DFT results

When MgSc<sub>4</sub>C<sub>2</sub>S in P-6m2 is calculated with r2SCAN+D3(BJ), the volume is 17 Å³ per atom.